Calculated properties

a short-circuited SrRuO3(001)/wurtzite Al0.67Sc0.33N(0001)/SrRuO3(001) capacitor with RuO2-terminated electrodes (8 cation planes thick, ordered alloy with zigzag chains of the rarer cation, cubic perovskite SrRuO3 strained to fit the film, single domain) was studied in r2SCAN+rVV10 (remark: not checked against measurements; the electrode is strained by up to 6.2%; an electrode reconstructed; an interface reacted; a band edge is near the Fermi level in r2SCAN+rVV10, so carriers may spill into the film), where its out-of-plane zero-field polarization of the structure at the film center, relative to the layered hexagonal phase equals 94.9 μC cm⁻² and its electric flux density D at mid-thickness of the film equals 91.1 μC cm⁻². Within r2SCAN+rVV10, a shorted thin-film capacitor of wurtzite-structured Al0.67Sc0.33N(0001) with N-terminated HfN(111) as top and bottom electrodes (single-domain film of 8 cation layers, zigzag-chain ordering of the minority cation, abrupt interfaces, rocksalt HfN coherently strained to the film) (remark: not checked against measurements; an electrode reconstructed) is found to have an out-of-plane zero-field polarization of the structure at the film center, relative to the layered hexagonal phase of 101.4 μC cm⁻², an electric flux density D at mid-thickness of the film of 99.0 μC cm⁻² and a perpendicular strain ε⊥ at the centre of the film, measured from bulk with the same in-plane lattice of -0.5 %. a shorted capacitor of tetragonal (P4mm) PbTiO3 (001) between Pt(001) electrodes (17 cation planes thick, ending in PbO, fcc Pt strained to fit the film, abrupt single-domain model, with Ca in place of all the outermost cations at its top interface, polarized away from the top interface) was studied in r2SCAN+rVV10 (remark: not checked against measurements), where its thickness-direction zero-field polarization of the structure midway through the film equals 83.4 μC cm⁻², its electric flux density D at mid-thickness of the film equals 82.4 μC cm⁻², its perpendicular strain ε⊥ at the centre of the film, measured from bulk with the same in-plane lattice equals -1.1 % and its mean out-of-plane polar cation–anion displacement δz in the bulk crystal equals 0.41 angstrom. Within r2SCAN+rVV10, a P4mm PbZr0.5Ti0.5O3(001) slab between two SrO-terminated SrNbO3(001) electrodes held at the same potential (17 cation planes thick, ending in (Zr,Ti)O2, ordered alloy, cubic perovskite SrNbO3 strained to fit the film, abrupt single-domain model) (remark: not checked against measurements; carriers spilled into the film in r2SCAN+rVV10, so barriers and fields reflect a pinned band edge, not the interface) is found to have a thickness-direction zero-field polarization of the structure midway through the film of 76.8 μC cm⁻². a short-circuited SrIrO3(001)/wurtzite AlN(0001)/SrIrO3(001) capacitor with IrO2-terminated electrodes (8 cation planes thick, cubic perovskite SrIrO3 strained to fit the film, single domain) was studied in r2SCAN+rVV10 (remark: not checked against measurements; an electrode reconstructed; an interface reacted), where its out-of-plane zero-field polarization of the structure at the film center, relative to the layered hexagonal phase equals 133.7 μC cm⁻², its electric flux density D at mid-thickness of the film equals 132.6 μC cm⁻² and its perpendicular strain ε⊥ at the centre of the film, measured from bulk with the same in-plane lattice equals -0.1 %. Within r2SCAN+rVV10, a shorted capacitor of tetragonal (P4mm) KNbO3 (001) between Ni-ended NiAl(001) electrodes (17 cation planes thick, ending in KO, CsCl-type NiAl strained to fit the film, abrupt single-domain model) (remark: not checked against measurements; a band edge is near the Fermi level in r2SCAN+rVV10, so carriers may spill into the film) is found to have a thickness-direction zero-field polarization of the structure midway through the film of 25.6 μC cm⁻² and an electric flux density D at mid-thickness of the film of 24.4 μC cm⁻². Within r2SCAN+rVV10, a shorted thin-film capacitor of wurtzite-structured AlN(0001) with V-terminated VN(111) as top and bottom electrodes (8 cation layers thick, rock-salt VN strained to match the film, abrupt interfaces, single domain) (remark: not checked against measurements; the electrode is strained by up to 5.6%; an electrode reconstructed) is found to have an out-of-plane zero-field polarization of the structure at the film center, relative to the layered hexagonal phase of 138.5 μC cm⁻², an electric flux density D at mid-thickness of the film of 141.8 μC cm⁻² and a perpendicular strain ε⊥ at the centre of the film, measured from bulk with the same in-plane lattice of 0.2 %. a shorted capacitor of wurtzite Al0.67Sc0.33N (0001) between Al-ended IrAl(001) electrodes (8 cation planes thick, ordered alloy with zigzag chains of the rarer cation, CsCl-type IrAl strained to fit the film, abrupt single-domain model) was studied in r2SCAN+rVV10 (remark: not checked against measurements; the electrode is strained by up to 5.7%), where its out-of-plane zero-field polarization of the structure at the film center, relative to the layered hexagonal phase equals 113.0 μC cm⁻², its electric flux density D at mid-thickness of the film equals 116.6 μC cm⁻² and its perpendicular strain ε⊥ at the centre of the film, measured from bulk with the same in-plane lattice equals 0.8 %. Within r2SCAN+rVV10, an m-phase (P21/c) ZrO2(001) capacitor with Mo(110) top and bottom electrodes shorted together (8 cation planes thick, clamped to the polar phase's lattice, twofold axis a along the polar phase's long axis, bcc Mo strained to fit the film, abrupt single-domain model) (remark: not checked against measurements) is found to have a polarization along the film normal for the mid-film structure at zero electric field, with respect to cubic fluorite of 0.5 μC cm⁻², an electric flux density D at mid-thickness of the film of 0.6 μC cm⁻² and a perpendicular strain ε⊥ at the centre of the film, measured from bulk with the same in-plane lattice of 0.4 %. a shorted capacitor of wurtzite GaN (0001) between Au(111) electrodes (8 cation planes thick, fcc Au strained to fit the film, abrupt single-domain model) was studied in r2SCAN+rVV10 (remark: not checked against measurements), where its out-of-plane zero-field polarization of the structure at the film center, relative to the layered hexagonal phase equals 131.7 μC cm⁻², its electric flux density D at mid-thickness of the film equals 129.3 μC cm⁻², its perpendicular strain ε⊥ at the centre of the film, measured from bulk with the same in-plane lattice equals -0.3 % and its mean out-of-plane polar cation–anion displacement δz in the bulk crystal equals 0.64 angstrom. a polar Pca2_1 Hf0.5Zr0.5O2(001) slab between the (110) faces of two tungsten electrodes shorted together (8 cation planes thick, ordered alloy, bcc W strained to fit the film, abrupt single-domain model, polarization counted from cubic fluorite, with 1/2 O removed for each outermost cation at its top interface, polarized toward the top interface) was studied in r2SCAN+rVV10 (remark: not checked against measurements), where its polarization along the film normal for the mid-film structure at zero electric field, with respect to cubic fluorite equals 51.3 μC cm⁻², its electric flux density D at mid-thickness of the film equals 50.1 μC cm⁻², its perpendicular strain ε⊥ at the centre of the film, measured from bulk with the same in-plane lattice equals 0.0 % and its mean out-of-plane polar cation–anion displacement δz in the bulk crystal equals 0.29 angstrom. Within r2SCAN+rVV10, a P4mm BaTiO3(001) slab between two SrO-terminated SrRuO3(001) electrodes held at the same potential (17 cation layers, TiO2-terminated, -2.2% biaxial strain, cubic perovskite SrRuO3 strained to match the film, abrupt interfaces, single domain) (remark: not checked against measurements; a band edge is near the Fermi level in r2SCAN+rVV10, so carriers may spill into the film) is found to have a thickness-direction zero-field polarization of the structure midway through the film of 36.3 μC cm⁻². Within r2SCAN+rVV10, a shorted capacitor of wurtzite Al0.67Sc0.33N (0001) between Pt(111) electrodes (8 cation planes thick, ordered alloy with zigzag chains of the rarer cation, fcc Pt strained to fit the film, abrupt single-domain model, with 1/3 N added for each outermost cation at its top interface, polarized away from the top interface) (remark: not checked against measurements) is found to have an out-of-plane zero-field polarization of the structure at the film center, relative to the layered hexagonal phase of 105.8 μC cm⁻², an electric flux density D at mid-thickness of the film of 105.4 μC cm⁻², a perpendicular strain ε⊥ at the centre of the film, measured from bulk with the same in-plane lattice of 0.0 % and a mean out-of-plane polar cation–anion displacement δz in the bulk crystal of 0.50 angstrom. Within r2SCAN+rVV10, a wurtzite-phase AlN(0001) layer between two rhodium (111) contacts held at the same potential (ferroelectric: 8 cation layers, single domain, electrodes: FCC Rh strained to the ferroelectric, interfaces: abrupt) (remark: not checked against measurements) is found to have an out-of-plane zero-field polarization of the structure at the film center, relative to the layered hexagonal phase of 134.9 μC cm⁻², an electric flux density D at mid-thickness of the film of 134.7 μC cm⁻², a perpendicular strain ε⊥ at the centre of the film, measured from bulk with the same in-plane lattice of -0.1 % and a mean out-of-plane polar cation–anion displacement δz in the bulk crystal of 0.59 angstrom. a ferroelectric orthorhombic (Pca2_1) ZrO2 (001) film sandwiched between short-circuited SrO-terminated SrVO3(001) electrodes (8 cation planes thick, cubic perovskite SrVO3 strained to fit the film, abrupt single-domain model, polarization counted from cubic fluorite) was studied in r2SCAN+rVV10 (remark: not checked against measurements; the electrode is strained by up to 6.3%), where its polarization along the film normal for the mid-film structure at zero electric field, with respect to cubic fluorite equals 61.6 μC cm⁻² and its perpendicular strain ε⊥ at the centre of the film, measured from bulk with the same in-plane lattice equals -0.5 %. Within r2SCAN+rVV10, ferroelectric t-KNbO3(001) (P4mm) between (001)-oriented gold plates with no voltage across them (17 cation planes thick, ending in KO, fcc Au strained to fit the film, abrupt single-domain model) (remark: not checked against measurements; a band edge is near the Fermi level in r2SCAN+rVV10, so carriers may spill into the film) is found to have a thickness-direction zero-field polarization of the structure midway through the film of 32.1 μC cm⁻² and an electric flux density D at mid-thickness of the film of 31.5 μC cm⁻². Within r2SCAN+rVV10, a wurtzite-structured AlN(0001) thin film with zirconium-terminated ZrB2(0001) top and bottom electrodes shorted together (8 cation planes in the film, lattice mismatch taken up by straining the AlB2-type ZrB2, sharp-interface monodomain model) (remark: not checked against measurements) is found to have an out-of-plane zero-field polarization of the structure at the film center, relative to the layered hexagonal phase of 140.5 μC cm⁻², an electric flux density D at mid-thickness of the film of 145.6 μC cm⁻², a perpendicular strain ε⊥ at the centre of the film, measured from bulk with the same in-plane lattice of 0.4 % and a mean out-of-plane polar cation–anion displacement δz in the bulk crystal of 0.59 angstrom. a shorted capacitor of polar (Pca21) ZrO2 (111) between Ru(0001) electrodes (6 cation planes thick, hcp Ru strained to fit the film, abrupt single-domain model, polarization counted from cubic fluorite) was studied in r2SCAN+rVV10 (remark: not checked against measurements), where its polarization along the film normal for the mid-film structure at zero electric field, with respect to cubic fluorite equals 35.5 μC cm⁻², its electric flux density D at mid-thickness of the film equals 36.3 μC cm⁻², its perpendicular strain ε⊥ at the centre of the film, measured from bulk with the same in-plane lattice equals 0.0 % and its mean out-of-plane polar cation–anion displacement δz in the bulk crystal equals 0.17 angstrom. Within r2SCAN+rVV10, a shorted capacitor of wurtzite AlN (0001) between Ag(111) electrodes (8 cation planes thick, fcc Ag strained to fit the film, abrupt single-domain model) (remark: not checked against measurements; the electrode is strained by up to 5.3%; an electrode reconstructed) is found to have an out-of-plane zero-field polarization of the structure at the film center, relative to the layered hexagonal phase of 131.5 μC cm⁻², an electric flux density D at mid-thickness of the film of 128.4 μC cm⁻² and a perpendicular strain ε⊥ at the centre of the film, measured from bulk with the same in-plane lattice of -0.4 %. Within r2SCAN+rVV10, ferroelectric t-BaTiO3(001) (P4mm) between (001)-oriented platinum plates with no voltage across them (21 cation planes thick, ending in BaO, fcc Pt strained to fit the film, abrupt single-domain model) (remark: not checked against measurements) is found to have a thickness-direction zero-field polarization of the structure midway through the film of 37.8 μC cm⁻², an electric flux density D at mid-thickness of the film of 38.4 μC cm⁻², a perpendicular strain ε⊥ at the centre of the film, measured from bulk with the same in-plane lattice of 0.4 % and a mean out-of-plane polar cation–anion displacement δz in the bulk crystal of 0.14 angstrom. Within r2SCAN+rVV10, a polar Pca2_1 Hf0.5Zr0.5O2(111) slab between the (0001) faces of two ruthenium electrodes shorted together (6 cation planes thick, ordered alloy, at -1% biaxial strain, hcp Ru strained to fit the film, abrupt single-domain model, polarization counted from cubic fluorite) (remark: not checked against measurements) is found to have a polarization along the film normal for the mid-film structure at zero electric field, with respect to cubic fluorite of 36.7 μC cm⁻², an electric flux density D at mid-thickness of the film of 37.4 μC cm⁻², a perpendicular strain ε⊥ at the centre of the film, measured from bulk with the same in-plane lattice of 0.0 % and a mean out-of-plane polar cation–anion displacement δz in the bulk crystal of 0.18 angstrom. Within r2SCAN+rVV10, a wurtzite AlN(0001) thin film sandwiched between IrAl(110) electrodes under short-circuit conditions (8 cation planes in the film, lattice mismatch taken up by straining the CsCl-type IrAl, sharp-interface monodomain model) (remark: not checked against measurements; the electrode is strained by up to 5.8%) is found to have an out-of-plane zero-field polarization of the structure at the film center, relative to the layered hexagonal phase of 135.3 μC cm⁻² and a perpendicular strain ε⊥ at the centre of the film, measured from bulk with the same in-plane lattice of 0.0 %. a shorted capacitor of wurtzite Al0.67Sc0.33N (0001) between Co-ended CoAl(001) electrodes (8 cation planes thick, ordered alloy with zigzag chains of the rarer cation, CsCl-type CoAl strained to fit the film, abrupt single-domain model) was studied in r2SCAN+rVV10 (remark: not checked against measurements), where its out-of-plane zero-field polarization of the structure at the film center, relative to the layered hexagonal phase equals 98.2 μC cm⁻², its perpendicular strain ε⊥ at the centre of the film, measured from bulk with the same in-plane lattice equals -0.7 % and its mean out-of-plane polar cation–anion displacement δz in the bulk crystal equals 0.50 angstrom. Within r2SCAN+rVV10, a metal-ferroelectric-metal stack of (111)-oriented Pca2_1 Hf0.5Zr0.5O2 and Rh(111) electrodes at zero bias (6 cation layers thick, ordered alloy, fcc Rh strained to match the film, abrupt interfaces, single domain, polarization relative to cubic fluorite) (remark: not checked against measurements) is found to have a polarization along the film normal for the mid-film structure at zero electric field, with respect to cubic fluorite of 33.4 μC cm⁻², an electric flux density D at mid-thickness of the film of 33.7 μC cm⁻², a perpendicular strain ε⊥ at the centre of the film, measured from bulk with the same in-plane lattice of 0.0 % and a mean out-of-plane polar cation–anion displacement δz in the bulk crystal of 0.17 angstrom.